Relaxed structures from a DFT study of F at the coincidence interface of Ru(0001) with Ti(0001)

They can include metastable forms and reference structures, such as a clean host or a free molecule. Learned potentials proposed many of the starting structures, and made any amorphous part.

A periodic cell (FRu95Ti52), relaxed in r2SCAN with the first 29 atoms held:
148
Lattice="10.8168 0 0 -5.4084 9.3676 0 -5.4084 3.1225 21.8611" pbc="T T T"
Ti -4.581 6.018 18.827
Ti 5.49 3.174 18.908
Ti -2.504 3.744 18.884
Ti 0.239 4.628 18.886
Ti 3.228 5.356 18.884
Ti -1.746 6.794 18.908
Ti 1.175 7.486 18.897
Ti -6.671 8.085 18.908
Ti -3.651 8.953 18.884
Ti -0.779 9.666 18.897
Ti -8.731 10.269 18.897
Ti -5.787 10.888 18.886
Ti -2.787 11.906 18.886
Ru 3.575 4.398 21.034
Ru -4.574 4.484 21.018
Ru -1.848 4.523 21.034
Ru -5.912 6.779 21.018
Ru -3.257 6.791 21.018
Ru -0.455 6.775 21.002
Ru 2.245 6.794 21.012
Ru -4.653 9.132 21.034
Ru -1.913 9.085 21.012
Ru 0.827 9.14 21.046
Ru -7.3 9.213 21.002
Ru -0.58 11.433 21.002
Ru -8.667 11.541 21.012
Ru 0.93 4.431 21.095
Ru -3.303 11.407 21.095
Ru -5.962 11.584 21.095
Ru -0.539 2.116 1.32
Ru 2.17 2.117 1.322
Ru 4.89 2.12 1.342
Ru 7.597 2.13 1.348
Ru 3.53 4.442 1.312
Ru -1.885 4.483 1.312
Ru 0.811 4.462 1.319
Ru 6.238 4.459 1.311
Ru -3.253 6.82 1.308
Ru -0.553 6.82 1.341
Ru 2.16 6.777 1.346
Ru 4.86 6.787 1.306
Ru -4.617 9.143 1.321
Ru 3.509 9.127 1.341
Ru -1.91 9.16 1.348
Ru 0.812 9.146 1.364
Ru 0.8 1.34 3.432
Ru 3.502 1.347 3.449
Ru 8.924 1.342 3.446
Ru -0.553 3.686 3.431
Ru 2.153 3.681 3.431
Ru 4.86 3.686 3.429
Ru 7.571 3.692 3.438
Ru -1.912 6.028 3.429
Ru 0.792 6.017 3.436
Ru 3.505 6.01 3.426
Ru 6.209 6.025 3.439
Ru -3.267 8.372 3.439
Ru 2.155 8.358 3.449
Ru 4.86 8.362 3.429
Ru 6.218 1.35 3.459
Ru -0.561 8.37 3.451
Ru -0.557 2.129 5.585
Ru 2.144 2.117 5.59
Ru 4.841 2.119 5.597
Ru 7.551 2.126 5.602
Ru -1.915 4.466 5.589
Ru 0.79 4.467 5.586
Ru 3.488 4.455 5.579
Ru 6.188 4.457 5.582
Ru -3.267 6.811 5.571
Ru -0.56 6.806 5.583
Ru 2.133 6.812 5.581
Ru 4.841 6.809 5.556
Ru -1.91 9.15 5.594
Ru -4.611 9.159 5.602
Ru 0.79 9.154 5.588
Ru 3.494 9.167 5.58
Ru 3.469 6.03 7.647
Ru 0.776 1.328 7.726
Ru 3.481 1.324 7.724
Ru 6.18 1.346 7.721
Ru -1.919 1.368 7.711
Ru -3.297 3.696 7.694
Ru -0.585 3.7 7.693
Ru 2.131 3.686 7.696
Ru 4.812 3.675 7.692
Ru -4.642 6.031 7.668
Ru -1.928 6.033 7.686
Ru 0.787 6.041 7.704
Ru -5.968 8.397 7.665
Ru -3.291 8.374 7.735
Ru -0.557 8.356 7.7
Ru 2.14 8.385 7.689
Ru 4.794 6.84 9.721
Ru 0.772 4.462 9.832
Ru 6.059 4.501 9.843
Ru -3.328 6.711 9.813
Ru 3.508 9.217 9.815
Ru 2.15 2.132 9.865
Ru 4.805 2.105 9.883
Ru 7.51 2.148 9.871
Ru -0.548 2.195 9.873
Ru -1.969 4.45 9.877
Ru 3.416 4.524 9.874
Ru -0.588 6.744 9.889
Ru 2.157 6.849 9.864
Ru -1.864 9.089 9.858
Ru 0.808 9.158 9.858
Ti -4.616 9.19 10.048
Ti -1.845 1.953 11.914
Ti 4.83 6.247 11.95
Ti 2.632 8.529 11.949
Ti 1.073 2.938 11.998
Ti 4.022 3.537 11.999
Ti -3.821 4.162 11.979
Ti -1.011 4.991 12.033
Ti 1.791 5.732 12.012
Ti -3.044 7.198 12.041
Ti -0.24 7.95 11.984
Ti -2.284 10.186 11.972
Ti 0.628 10.73 12.006
F -4.016 9.008 12.199
Ti 2.63 2.414 14.345
Ti 5.544 3.095 14.277
Ti -2.363 3.761 14.284
Ti 0.55 4.562 14.336
Ti 3.435 5.278 14.282
Ti -4.461 5.918 14.292
Ti -1.526 6.696 14.287
Ti 1.361 7.472 14.299
Ti -6.569 8.112 14.34
Ti -3.654 8.96 14.309
Ti -0.77 9.584 14.28
Ti 2.247 10.286 14.268
Ti -5.707 11.1 14.392
Ti -3.282 7.252 16.537
Ti -5.369 9.311 16.523
Ti 0.889 2.896 16.64
Ti 3.86 3.63 16.574
Ti -4.069 4.292 16.568
Ti -1.239 5.064 16.579
Ti 1.719 5.757 16.599
Ti -6.216 6.467 16.563
Ti -0.375 7.918 16.611
Ti 2.557 8.634 16.612
Ti -2.462 10.096 16.605
Ti 0.469 10.804 16.598
Ti -7.43 11.528 16.602

A slab (FRu96Ti52, net moment 13 μB), relaxed in r2SCAN with the first 29 atoms held:
149
Lattice="10.8168 0 0 -5.4084 9.3676 0 0 0 32.56" pbc="T T F"
Ti 4.628 0.299 13.322
Ti 7.493 0.902 13.322
Ti -0.381 1.521 13.312
Ti 2.62 2.539 13.312
Ti 5.489 3.175 13.334
Ti 8.312 3.745 13.309
Ti 0.238 4.629 13.312
Ti 3.227 5.357 13.309
Ti 6.235 6.019 13.253
Ti -1.747 6.795 13.334
Ti 1.174 7.487 13.322
Ti 4.145 8.086 13.334
Ti -3.652 8.955 13.309
Ru 4.827 2.066 15.428
Ru 7.557 2.175 15.438
Ru 6.242 4.485 15.444
Ru -3.258 6.792 15.444
Ru -0.456 6.776 15.428
Ru 2.244 6.795 15.438
Ru 4.903 6.78 15.444
Ru -1.915 9.086 15.438
Ru 3.516 9.214 15.428
Ru 2.104 2.04 15.521
Ru -0.555 2.217 15.521
Ru 0.929 4.432 15.521
Ru 3.573 4.399 15.46
Ru -1.849 4.524 15.46
Ru -4.655 9.133 15.46
Ru 0.826 9.141 15.472
F 4.986 4.819 5.261
Ti 3.738 3.629 6.438
Ti 6.639 4.33 6.44
Ti 4.582 6.492 6.439
Ti 10.806 0.003 6.506
Ti 2.918 0.787 6.518
Ti 8.733 2.183 6.521
Ti 0.846 2.897 6.517
Ti -1.288 5.037 6.501
Ti -0.42 7.949 6.51
Ti 2.52 8.632 6.517
Ti 5.842 1.375 6.611
Ti 1.569 5.801 6.618
Ti -3.274 7.273 6.599
Ti 5.382 3.163 8.639
Ti 3.352 5.298 8.638
Ti 6.218 5.992 8.636
Ti 4.505 0.207 8.711
Ti 7.549 0.958 8.705
Ti -0.406 1.691 8.677
Ti 2.514 2.468 8.679
Ti 8.267 3.862 8.66
Ti 0.348 4.518 8.709
Ti -1.588 6.698 8.689
Ti 1.234 7.543 8.711
Ti 4.179 8.139 8.66
Ti -3.758 8.965 8.688
Ti 5.831 1.466 11.041
Ti 8.763 2.188 11.047
Ti 3.791 3.638 11.014
Ti 6.674 4.321 11.007
Ti -1.305 5.086 11.035
Ti 1.644 5.762 11.029
Ti 4.547 6.478 11.007
Ti -3.33 7.254 10.996
Ti 5.378 9.327 11.026
Ti 2.895 0.767 11.055
Ti 0.835 2.882 11.073
Ti -0.439 7.94 11.068
Ti 2.508 8.646 11.064
Ru 2.172 0.527 17.63
Ru 4.87 0.539 17.597
Ru 7.576 0.572 17.596
Ru 10.275 0.572 17.625
Ru 0.825 2.896 17.649
Ru 3.521 2.876 17.625
Ru 6.209 2.894 17.598
Ru 8.915 2.915 17.63
Ru -0.505 5.242 17.624
Ru 2.203 5.25 17.631
Ru 4.882 5.237 17.608
Ru 7.587 5.241 17.608
Ru -1.865 7.561 17.599
Ru 0.843 7.58 17.596
Ru 3.538 7.603 17.598
Ru 6.231 7.582 17.608
Ru -0.539 2.12 19.728
Ru 2.179 2.103 19.728
Ru 4.882 2.107 19.71
Ru 7.574 2.121 19.715
Ru -1.88 4.468 19.72
Ru 0.834 4.466 19.728
Ru 3.539 4.453 19.72
Ru 6.234 4.457 19.716
Ru -3.231 6.8 19.716
Ru -0.52 6.804 19.71
Ru 2.187 6.807 19.715
Ru 4.88 6.8 19.716
Ru -4.593 9.136 19.72
Ru -1.878 9.129 19.715
Ru 0.825 9.141 19.712
Ru 3.521 9.145 19.71
Ru 2.174 0.553 21.87
Ru 4.878 0.553 21.863
Ru 7.582 0.558 21.863
Ru 10.287 0.556 21.87
Ru 0.823 2.897 21.865
Ru 3.527 2.897 21.87
Ru 6.228 2.899 21.87
Ru 8.934 2.899 21.87
Ru -0.528 5.239 21.87
Ru 2.178 5.24 21.871
Ru 4.88 5.24 21.871
Ru 7.582 5.239 21.871
Ru -1.881 7.578 21.871
Ru 0.826 7.582 21.863
Ru 3.53 7.583 21.87
Ru 6.233 7.58 21.871
Ru -0.53 2.116 24.013
Ru 2.175 2.115 24.013
Ru 4.88 2.115 24.009
Ru 7.582 2.116 24.01
Ru -1.881 4.459 24.013
Ru 0.823 4.458 24.013
Ru 3.528 4.456 24.014
Ru 6.231 4.458 24.014
Ru -3.233 6.8 24.014
Ru -0.528 6.801 24.009
Ru 2.175 6.801 24.01
Ru 4.879 6.799 24.014
Ru -4.587 9.142 24.013
Ru -1.881 9.141 24.01
Ru 0.823 9.142 24.01
Ru 3.525 9.142 24.009
Ru 2.174 0.555 26.056
Ru 4.882 0.555 26.055
Ru 7.583 0.554 26.056
Ru 10.287 0.556 26.057
Ru 0.824 2.897 26.054
Ru 3.528 2.896 26.057
Ru 6.234 2.896 26.057
Ru 8.936 2.898 26.056
Ru -0.527 5.24 26.057
Ru 2.176 5.238 26.056
Ru 4.881 5.238 26.057
Ru 7.585 5.24 26.057
Ru -1.88 7.583 26.057
Ru 0.823 7.583 26.055
Ru 3.525 7.58 26.057
Ru 6.23 7.581 26.056

A slab (FRu96Ti52, net moment 13.4 μB), relaxed in r2SCAN with the first 29 atoms held:
149
Lattice="10.8168 0 0 -5.4084 9.3676 0 0 0 32.56" pbc="T T F"
Ti 4.628 0.299 13.322
Ti 7.493 0.902 13.322
Ti -0.381 1.521 13.312
Ti 2.62 2.539 13.312
Ti 5.489 3.175 13.334
Ti 8.312 3.745 13.309
Ti 0.238 4.629 13.312
Ti 3.227 5.357 13.309
Ti 6.235 6.019 13.253
Ti -1.747 6.795 13.334
Ti 1.174 7.487 13.322
Ti 4.145 8.086 13.334
Ti -3.652 8.955 13.309
Ru 4.827 2.066 15.428
Ru 7.557 2.175 15.438
Ru 6.242 4.485 15.444
Ru -3.258 6.792 15.444
Ru -0.456 6.776 15.428
Ru 2.244 6.795 15.438
Ru 4.903 6.78 15.444
Ru -1.915 9.086 15.438
Ru 3.516 9.214 15.428
Ru 2.104 2.04 15.521
Ru -0.555 2.217 15.521
Ru 0.929 4.432 15.521
Ru 3.573 4.399 15.46
Ru -1.849 4.524 15.46
Ru -4.655 9.133 15.46
Ru 0.826 9.141 15.472
F 6.238 6.019 5.162
Ti 6.634 4.391 6.432
Ti 4.627 6.488 6.431
Ti -3.369 7.179 6.431
Ti 2.925 0.702 6.5
Ti 5.865 1.463 6.52
Ti 8.695 2.178 6.5
Ti 0.828 2.896 6.486
Ti 1.68 5.81 6.501
Ti -0.449 7.975 6.52
Ti 2.477 8.619 6.519
Ti -0.013 0.078 6.626
Ti 3.69 3.578 6.626
Ti -1.193 5.033 6.625
Ti 4.582 0.309 8.681
Ti 7.527 0.938 8.682
Ti -0.452 1.798 8.699
Ti 2.419 2.338 8.7
Ti 5.461 3.145 8.669
Ti 8.251 3.834 8.669
Ti 0.517 4.554 8.7
Ti 3.337 5.367 8.669
Ti 6.237 6.02 8.672
Ti -1.703 6.784 8.669
Ti 1.191 7.442 8.681
Ti 4.135 8.128 8.669
Ti -3.695 8.857 8.669
Ti 3.785 3.632 10.998
Ti 6.676 4.325 11.015
Ti -1.29 5.091 10.998
Ti 4.548 6.484 11.015
Ti -3.335 7.248 11.015
Ti 5.392 9.334 10.998
Ti 2.9 0.744 11.052
Ti 5.837 1.467 11.056
Ti 8.743 2.177 11.052
Ti 0.827 2.896 11.082
Ti 1.654 5.767 11.052
Ti -0.442 7.949 11.056
Ti 2.493 8.639 11.057
Ru 2.172 0.527 17.631
Ru 4.87 0.539 17.597
Ru 7.577 0.572 17.597
Ru 10.275 0.572 17.625
Ru 0.825 2.896 17.649
Ru 3.521 2.876 17.625
Ru 6.21 2.894 17.599
Ru 8.915 2.914 17.631
Ru -0.505 5.242 17.625
Ru 2.203 5.249 17.631
Ru 4.882 5.237 17.609
Ru 7.587 5.24 17.609
Ru -1.865 7.561 17.599
Ru 0.843 7.58 17.596
Ru 3.539 7.603 17.598
Ru 6.231 7.582 17.609
Ru -0.539 2.12 19.729
Ru 2.179 2.103 19.728
Ru 4.882 2.107 19.71
Ru 7.574 2.121 19.715
Ru -1.879 4.468 19.721
Ru 0.834 4.465 19.728
Ru 3.539 4.452 19.72
Ru 6.234 4.457 19.716
Ru -3.231 6.8 19.716
Ru -0.52 6.804 19.711
Ru 2.187 6.806 19.715
Ru 4.88 6.799 19.716
Ru -4.592 9.136 19.72
Ru -1.878 9.129 19.715
Ru 0.825 9.141 19.713
Ru 3.521 9.145 19.711
Ru 2.175 0.552 21.871
Ru 4.879 0.553 21.864
Ru 7.582 0.558 21.863
Ru 10.288 0.556 21.871
Ru 0.824 2.897 21.865
Ru 3.527 2.896 21.871
Ru 6.229 2.899 21.871
Ru 8.934 2.899 21.871
Ru -0.527 5.239 21.871
Ru 2.179 5.24 21.871
Ru 4.88 5.24 21.871
Ru 7.583 5.239 21.871
Ru -1.88 7.578 21.871
Ru 0.827 7.581 21.864
Ru 3.531 7.583 21.871
Ru 6.233 7.58 21.871
Ru -0.53 2.116 24.013
Ru 2.176 2.115 24.013
Ru 4.88 2.114 24.009
Ru 7.583 2.116 24.011
Ru -1.88 4.459 24.014
Ru 0.824 4.458 24.013
Ru 3.528 4.456 24.014
Ru 6.232 4.458 24.014
Ru -3.233 6.8 24.015
Ru -0.528 6.801 24.009
Ru 2.176 6.8 24.011
Ru 4.879 6.799 24.015
Ru -4.587 9.141 24.014
Ru -1.88 9.141 24.011
Ru 0.823 9.142 24.01
Ru 3.526 9.142 24.009
Ru 2.175 0.555 26.056
Ru 4.883 0.555 26.056
Ru 7.583 0.553 26.056
Ru 10.288 0.555 26.057
Ru 0.824 2.896 26.055
Ru 3.528 2.896 26.057
Ru 6.235 2.895 26.057
Ru 8.937 2.898 26.057
Ru -0.527 5.24 26.057
Ru 2.177 5.238 26.056
Ru 4.881 5.238 26.057
Ru 7.585 5.239 26.057
Ru -1.879 7.583 26.057
Ru 0.823 7.583 26.056
Ru 3.526 7.58 26.057
Ru 6.231 7.581 26.057

A slab (FRu96Ti52, net moment 14.4 μB), relaxed in r2SCAN with the first 29 atoms held:
149
Lattice="10.8168 0 0 -5.4084 9.3676 0 0 0 32.56" pbc="T T F"
Ti 4.628 0.299 13.322
Ti 7.493 0.902 13.322
Ti -0.381 1.521 13.312
Ti 2.62 2.539 13.312
Ti 5.489 3.175 13.334
Ti 8.312 3.745 13.309
Ti 0.238 4.629 13.312
Ti 3.227 5.357 13.309
Ti 6.235 6.019 13.253
Ti -1.747 6.795 13.334
Ti 1.174 7.487 13.322
Ti 4.145 8.086 13.334
Ti -3.652 8.955 13.309
Ru 4.827 2.066 15.428
Ru 7.557 2.175 15.438
Ru 6.242 4.485 15.444
Ru -3.258 6.792 15.444
Ru -0.456 6.776 15.428
Ru 2.244 6.795 15.438
Ru 4.903 6.78 15.444
Ru -1.915 9.086 15.438
Ru 3.516 9.214 15.428
Ru 2.104 2.04 15.521
Ru -0.555 2.217 15.521
Ru 0.929 4.432 15.521
Ru 3.573 4.399 15.46
Ru -1.849 4.524 15.46
Ru -4.655 9.133 15.46
Ru 0.826 9.141 15.472
Ti -0.004 0.019 6.499
Ti 2.912 0.748 6.516
Ti 5.826 1.453 6.516
Ti 8.741 2.165 6.516
Ti 0.827 2.896 6.512
Ti 3.735 3.616 6.499
Ti 6.655 4.337 6.499
Ti -1.25 5.055 6.499
Ti 1.644 5.776 6.516
Ti 4.569 6.497 6.499
Ti -3.335 7.223 6.499
Ti -0.422 7.949 6.516
Ti 2.485 8.656 6.516
Ti 4.568 0.256 8.682
Ti 7.486 0.976 8.682
Ti -0.405 1.692 8.683
Ti 2.487 2.432 8.683
Ti 5.397 3.142 8.662
Ti 8.314 3.854 8.663
Ti 0.4 4.566 8.683
Ti 3.321 5.302 8.663
Ti 6.236 6.019 8.66
Ti -1.669 6.731 8.662
Ti 1.243 7.457 8.682
Ti 4.163 8.185 8.662
Ti -3.746 8.902 8.663
Ti 2.897 0.755 11.046
Ti 8.753 2.173 11.046
Ti 3.79 3.635 11.024
Ti 6.679 4.322 11.013
Ti -1.296 5.094 11.024
Ti 1.645 5.761 11.046
Ti 4.543 6.482 11.014
Ti -3.335 7.252 11.013
Ti 5.391 9.328 11.024
Ti 5.828 1.467 11.055
Ti 0.826 2.896 11.071
Ti -0.438 7.942 11.055
Ti 2.496 8.646 11.056
Ru 2.173 0.53 17.63
Ru 4.871 0.542 17.6
Ru 7.577 0.575 17.598
Ru 10.275 0.576 17.627
Ru 0.825 2.9 17.649
Ru 3.521 2.879 17.625
Ru 6.209 2.897 17.599
Ru 8.916 2.918 17.631
Ru -0.505 5.245 17.624
Ru 4.882 5.239 17.608
Ru 7.587 5.242 17.611
Ru 2.203 5.252 17.631
Ru -1.865 7.564 17.598
Ru 0.844 7.583 17.596
Ru 3.538 7.606 17.598
Ru 6.231 7.585 17.609
Ru -0.539 2.125 19.729
Ru 2.18 2.108 19.729
Ru 4.883 2.112 19.71
Ru 7.574 2.126 19.713
Ru -1.879 4.473 19.72
Ru 0.835 4.471 19.728
Ru 3.538 4.458 19.721
Ru 6.234 4.462 19.716
Ru -3.231 6.806 19.715
Ru -0.52 6.809 19.711
Ru 2.187 6.811 19.715
Ru 4.881 6.805 19.717
Ru -4.59 9.14 19.719
Ru -1.879 9.133 19.713
Ru 0.825 9.146 19.712
Ru 3.521 9.15 19.711
Ru 2.175 0.562 21.876
Ru 4.878 0.559 21.865
Ru 7.583 0.564 21.86
Ru 10.288 0.563 21.872
Ru 0.826 2.903 21.862
Ru 3.526 2.902 21.868
Ru 6.228 2.907 21.868
Ru 8.934 2.907 21.868
Ru -0.527 5.248 21.868
Ru 2.178 5.247 21.872
Ru 4.88 5.249 21.868
Ru 7.583 5.246 21.873
Ru -1.878 7.583 21.876
Ru 0.825 7.588 21.861
Ru 3.533 7.589 21.868
Ru 6.23 7.586 21.876
Ru -0.528 2.124 24.012
Ru 2.175 2.126 24.031
Ru 4.879 2.122 24.008
Ru 7.582 2.124 24.006
Ru -1.879 4.469 24.012
Ru 0.821 4.465 24.016
Ru 3.532 4.463 24.016
Ru 6.231 4.468 24.013
Ru -3.232 6.801 24.007
Ru -0.525 6.808 24.027
Ru 2.176 6.812 24.013
Ru 4.876 6.806 24.032
Ru 0.822 9.149 24.009
Ru 3.527 9.148 24.008
Ru -4.592 9.153 24.005
Ru -1.874 9.153 24.003
Ru 4.912 0.581 26.049
Ru 10.259 0.58 26.05
Ru 2.175 0.546 26.058
Ru 7.584 0.565 26.055
Ru 0.815 2.919 26.056
Ru 3.537 2.918 26.058
Ru 6.235 2.903 26.057
Ru 8.936 2.905 26.055
Ru -0.52 5.236 26.058
Ru 2.177 5.247 26.055
Ru 4.875 5.232 26.059
Ru 7.586 5.217 26.05
Ru -1.897 7.601 26.06
Ru 0.839 7.593 26.056
Ru 3.51 7.59 26.059
Ru 6.247 7.599 26.059
F -3.232 8.364 27.703

A slab (FRu96Ti52, net moment 14.4 μB), relaxed in r2SCAN with the first 29 atoms held:
149
Lattice="10.8168 0 0 -5.4084 9.3676 0 0 0 32.56" pbc="T T F"
Ti 4.628 0.299 13.322
Ti 7.493 0.902 13.322
Ti -0.381 1.521 13.312
Ti 2.62 2.539 13.312
Ti 5.489 3.175 13.334
Ti 8.312 3.745 13.309
Ti 0.238 4.629 13.312
Ti 3.227 5.357 13.309
Ti 6.235 6.019 13.253
Ti -1.747 6.795 13.334
Ti 1.174 7.487 13.322
Ti 4.145 8.086 13.334
Ti -3.652 8.955 13.309
Ru 4.827 2.066 15.428
Ru 7.557 2.175 15.438
Ru 6.242 4.485 15.444
Ru -3.258 6.792 15.444
Ru -0.456 6.776 15.428
Ru 2.244 6.795 15.438
Ru 4.903 6.78 15.444
Ru -1.915 9.086 15.438
Ru 3.516 9.214 15.428
Ru 2.104 2.04 15.521
Ru -0.555 2.217 15.521
Ru 0.929 4.432 15.521
Ru 3.573 4.399 15.46
Ru -1.849 4.524 15.46
Ru -4.655 9.133 15.46
Ru 0.826 9.141 15.472
Ti -0.004 0.019 6.499
Ti 2.912 0.748 6.516
Ti 5.826 1.453 6.516
Ti 8.741 2.165 6.517
Ti 0.827 2.896 6.512
Ti 3.735 3.616 6.5
Ti 6.655 4.337 6.499
Ti -1.25 5.055 6.499
Ti 1.644 5.777 6.517
Ti 4.569 6.497 6.499
Ti -3.334 7.223 6.5
Ti -0.422 7.949 6.516
Ti 2.485 8.656 6.516
Ti 4.568 0.257 8.683
Ti 7.486 0.976 8.683
Ti -0.405 1.692 8.683
Ti 2.487 2.432 8.684
Ti 5.397 3.142 8.662
Ti 8.314 3.855 8.663
Ti 0.4 4.566 8.683
Ti 3.321 5.302 8.663
Ti 6.236 6.019 8.66
Ti -1.669 6.731 8.662
Ti 1.243 7.457 8.683
Ti 4.163 8.185 8.662
Ti -3.746 8.902 8.663
Ti 2.897 0.755 11.046
Ti 8.753 2.173 11.045
Ti 3.79 3.635 11.024
Ti 6.679 4.322 11.013
Ti -1.296 5.094 11.024
Ti 1.645 5.76 11.046
Ti 4.543 6.482 11.014
Ti -3.335 7.252 11.013
Ti 5.392 9.328 11.025
Ti 5.828 1.467 11.056
Ti 0.826 2.896 11.071
Ti -0.438 7.942 11.055
Ti 2.497 8.646 11.056
Ru 2.17 0.526 17.63
Ru 4.868 0.538 17.597
Ru 7.575 0.57 17.596
Ru 10.273 0.571 17.625
Ru 0.823 2.895 17.649
Ru 3.518 2.876 17.627
Ru 6.208 2.893 17.598
Ru 8.914 2.914 17.633
Ru -0.507 5.241 17.625
Ru 2.201 5.248 17.631
Ru 4.88 5.236 17.608
Ru 7.585 5.239 17.608
Ru -1.867 7.56 17.598
Ru 0.842 7.578 17.599
Ru 3.537 7.602 17.598
Ru 6.229 7.581 17.61
Ru -0.542 2.118 19.729
Ru 2.176 2.102 19.728
Ru 4.88 2.104 19.709
Ru 7.569 2.118 19.713
Ru -1.883 4.466 19.72
Ru 0.831 4.464 19.726
Ru 3.535 4.451 19.72
Ru 6.23 4.455 19.717
Ru -3.234 6.798 19.717
Ru -0.523 6.803 19.71
Ru 2.184 6.804 19.715
Ru 4.878 6.798 19.716
Ru -4.596 9.133 19.72
Ru -1.881 9.128 19.715
Ru 0.822 9.14 19.711
Ru 3.517 9.144 19.711
Ru 2.172 0.549 21.868
Ru 4.872 0.549 21.867
Ru 7.58 0.554 21.868
Ru 10.281 0.553 21.868
Ru 0.819 2.895 21.862
Ru 3.523 2.894 21.872
Ru 6.224 2.9 21.875
Ru 8.929 2.897 21.872
Ru -0.532 5.237 21.867
Ru 2.174 5.237 21.868
Ru 4.877 5.237 21.868
Ru 7.576 5.235 21.868
Ru -1.885 7.577 21.868
Ru 0.822 7.58 21.865
Ru 3.526 7.583 21.867
Ru 6.228 7.578 21.872
Ru -0.536 2.111 24.011
Ru 2.172 2.111 24.012
Ru 4.869 2.115 24.001
Ru 7.583 2.117 24.003
Ru -1.888 4.457 24.012
Ru 0.818 4.456 24.008
Ru 3.525 4.453 24.013
Ru 6.227 4.459 24.031
Ru -3.235 6.795 24.016
Ru -0.534 6.8 24.008
Ru 2.172 6.799 24.009
Ru 4.872 6.795 24.017
Ru -4.592 9.142 24.016
Ru -1.889 9.136 24.028
Ru 0.818 9.132 24.002
Ru 3.524 9.138 24.027
Ru 8.959 2.911 26.05
Ru 0.818 7.546 26.049
Ru 2.154 0.553 26.057
Ru 4.89 0.56 26.058
Ru 7.562 0.56 26.058
Ru 10.297 0.553 26.058
Ru 0.819 2.896 26.053
Ru 3.495 2.908 26.05
Ru 6.231 2.877 26.059
Ru -0.531 5.237 26.056
Ru 2.169 5.234 26.055
Ru 4.866 5.249 26.058
Ru 7.588 5.249 26.058
Ru -1.892 7.567 26.058
Ru 3.528 7.563 26.058
Ru 6.226 7.578 26.055
F 6.229 1.334 27.7
